r2SCAN+rVV10 predicts that monolayer MoSe$_{2}$ with an adsorbed Au_5 cluster (lowest in energy among the flat-lying isomers) (remark: the program warned about an electronic state; the flat form isn't level) has a shortest Au-Au bond length in the cluster of 2.62 Å, a d$_{min}$(Se_surf) of 2.56 Å, a total Bader charge of the cluster of -0.15 e, a net spin magnetization of the cluster by Hirshfeld partitioning of 0.6 Bohr magnetons and an E$_{adh}$, frozen free-cluster reference (positive = bound) of 2.49 eV.